G0W0 from r2SCAN (with r2SCAN's spin-orbit coupling added) gives Mg2 S1 Se1 (R-3m, #166) a smallest direct bandgap in single-shot GW (G₀W₀) with spin–orbit effects of 4.53 eV and a calculated ΔE_g (direct minus fundamental, SOC-corrected G0W0) of 0.77 eV.

G0W0 from r2SCAN predicts that chalcopyrite MgSiP₂ has a smallest direct bandgap in single-shot GW (G₀W₀) with spin–orbit effects of 2.31 eV and a calculated ΔE_g (direct minus fundamental, SOC-corrected G0W0) of 0.00 eV.

G0W0 from r2SCAN (with r2SCAN's spin-orbit coupling added) gives Mg1 S2 Zn1 (I-42d, #122) a smallest direct bandgap in single-shot GW (G₀W₀) with spin–orbit effects of 4.61 eV and a calculated ΔE_g (direct minus fundamental, SOC-corrected G0W0) of 0.00 eV.

G0W0 from r2SCAN (with r2SCAN's spin-orbit coupling added) predicts that Al1 As3 In2 (I-4m2, #119) has a smallest direct bandgap in single-shot GW (G₀W₀) with spin–orbit effects of 1.12 eV and a calculated ΔE_g (direct minus fundamental, SOC-corrected G0W0) of 0.00 eV.

G0W0 from r2SCAN (with r2SCAN's spin-orbit coupling added) gives Be1 Te2 Zn1 (I-42d, #122) a smallest direct bandgap in single-shot GW (G₀W₀) with spin–orbit effects of 2.96 eV and a calculated ΔE_g (direct minus fundamental, SOC-corrected G0W0) of 0.06 eV.

G0W0 from r2SCAN (with r2SCAN's spin-orbit coupling added) gives Ga2 P2 Sr1 (R-3m, #166) a smallest direct bandgap in single-shot GW (G₀W₀) with spin–orbit effects of 1.12 eV and a calculated ΔE_g (direct minus fundamental, SOC-corrected G0W0) of 0.42 eV.

G0W0 from r2SCAN gives Cr1 Mg1 O4 (C2/m, #12) a smallest direct bandgap in single-shot GW (G₀W₀) with spin–orbit effects of 5.08 eV and a calculated ΔE_g (direct minus fundamental, SOC-corrected G0W0) of 0.00 eV.

G0W0 from r2SCAN gives β-Li₂TiO₃ (C2/c, #15) a smallest direct bandgap in single-shot GW (G₀W₀) with spin–orbit effects of 5.53 eV and a calculated ΔE_g (direct minus fundamental, SOC-corrected G0W0) of 0.19 eV.

G0W0 from r2SCAN (with r2SCAN's spin-orbit coupling added) predicts that Cs1 Hg1 I3 (Pmma, #51) has a smallest direct bandgap in single-shot GW (G₀W₀) with spin–orbit effects of 2.99 eV and a calculated ΔE_g (direct minus fundamental, SOC-corrected G0W0) of 0.00 eV.

G0W0 from r2SCAN (with r2SCAN's spin-orbit coupling added) gives Au1 S2 Sc1 (R-3m, #166) a smallest direct bandgap in single-shot GW (G₀W₀) with spin–orbit effects of 3.37 eV and a calculated ΔE_g (direct minus fundamental, SOC-corrected G0W0) of 0.94 eV.

G0W0 from r2SCAN (with r2SCAN's spin-orbit coupling added) predicts that Mg4ZnO5 (I4/m) has a smallest direct bandgap in single-shot GW (G₀W₀) with spin–orbit effects of 6.99 eV and a calculated ΔE_g (direct minus fundamental, SOC-corrected G0W0) of 0.67 eV.

G0W0 from r2SCAN (with r2SCAN's spin-orbit coupling added) gives cubic AlSb a smallest direct bandgap in single-shot GW (G₀W₀) with spin–orbit effects of 2.25 eV and a calculated ΔE_g (direct minus fundamental, SOC-corrected G0W0) of 0.45 eV.

G0W0 from r2SCAN (with r2SCAN's spin-orbit coupling added) predicts that In6 S2 Se3 (P2₁/m, #11) has a smallest direct bandgap in single-shot GW (G₀W₀) with spin–orbit effects of 0.94 eV and a calculated ΔE_g (direct minus fundamental, SOC-corrected G0W0) of 0.02 eV.

G0W0 from r2SCAN (with r2SCAN's spin-orbit coupling added) predicts that ZnInAsTe (R3m) has a smallest direct bandgap in single-shot GW (G₀W₀) with spin–orbit effects of 0.94 eV and a calculated ΔE_g (direct minus fundamental, SOC-corrected G0W0) of 0.00 eV.

G0W0 from r2SCAN predicts that CaMgO2 (P-4m2) has a smallest direct bandgap in single-shot GW (G₀W₀) with spin–orbit effects of 5.84 eV and a calculated ΔE_g (direct minus fundamental, SOC-corrected G0W0) of 0.55 eV.

G0W0 from r2SCAN (with r2SCAN's spin-orbit coupling added) gives AgAl3Sb2Te2 (P-4m2) a smallest direct bandgap in single-shot GW (G₀W₀) with spin–orbit effects of 1.64 eV and a calculated ΔE_g (direct minus fundamental, SOC-corrected G0W0) of 0.00 eV.